First-principles data

Hf2NbS5Te (P3m1) by HSE06 -> density of states within about 0.2 eV of the Fermi level 0.251 states/eV per atom
UNi2Ge2 (I4/mmm) by PBEsol (remark: not the ground state; doubtful) -> density of states within about 0.2 eV of the Fermi level 1.797 states/eV per atom, largest spin moment on one atom 1.668 μB
orthorhombic ZrNiSi2 (Cmcm) by PBEsol (remark: without LO-TO splitting) -> highest zone-center phonon frequency 502 cm⁻¹
tetragonal ZrO2 (P42/nmc), +2.25% [100]/[001] shear strain by vdW-DF -> mean electron effective mass 0.85 electron masses
trigonal CoAu4Cu5 (P3m1) by LAK -> density of states within about 0.2 eV of the Fermi level 0.369 states/eV per atom, spin polarisation near the Fermi level -25.58 %, largest spin moment on one atom 2.136 μB
Fe2Ga2Se5 (P-3m1), on the lattice of Fe2Ga2S5 by rVV10 -> density of states within about 0.2 eV of the Fermi level 0.848 states/eV per atom, spin polarisation near the Fermi level -59.92 %, elastic constant C11 87.25 GPa, elastic constant C12 92.18 GPa, elastic constant C13 60.05 GPa, elastic constant C33 127.3 GPa
Zr2Au2Al3Ga (Fmmm) by PET-MAD-S 1.6 (machine-learned potential) -> shear modulus (Hill average) 57.49 GPa, Young's modulus (Hill average) 146.9 GPa, Poisson's ratio (Hill average) 0.278, longitudinal speed of sound in a polycrystal 4.616 km/s, transverse speed of sound in a polycrystal 2.562 km/s, elastic Debye temperature 328.9 K
Hf2MnNi3 (R-3m), spins tetrahedral by LDA -> net magnetic moment 0.00 μB per atom
tetragonal K2BaIrO4 (I-4m2), biaxially strained by +2% in the (001) plane by M06-SX -> theoretical band gap 3.02 eV
cubic FeIr3 (Pm-3m), [001] axis strained uniaxially by -0.8% by r2SCAN -> volume 13.8 Å³ per atom
monoclinic VSnNbS6 (Cm) by r2SCAN+D3(BJ) -> density of states within about 0.2 eV of the Fermi level 0.153 states/eV per atom, spin polarisation near the Fermi level -2.58 %, largest spin moment on one atom 1.428 μB
monoclinic RbTaP2O8 (C2/m) by r2SCAN -> theoretical smallest direct gap 3.998 eV